First-principles data

Task: estimate the rev-vdW-DF2 result for MoCl3 adsorbed on Si-terminated hexagonal MoSi2(10-11) (remark: the surface itself rearranges; some starts fell apart, so it may be short-lived).
Answer: shortest Mo–Si bond length between adsorbate and surface 2.38 angstrom, minimum Mo(ads)-Mo(surf) bond distance 2.54 angstrom, shortest Cl–Si bond length between adsorbate and surface 2.27 angstrom, shortest Cl–Mo bond length between adsorbate and surface 2.59 angstrom and longest Mo-Cl bond length in the adsorbate 2.62 angstrom

Q: What does rev-vdW-DF2 give for MoI adsorbed on Si-terminated Mo5Si3(110)?
A: The shortest Mo–Si bond length between adsorbate and surface is 2.37 angstrom, the minimum Mo(ads)-Mo(surf) bond distance is 2.83 angstrom, the shortest I–Mo bond length between adsorbate and surface is 2.82 angstrom and the Mo–I bond length in the adsorbate is 2.83 angstrom.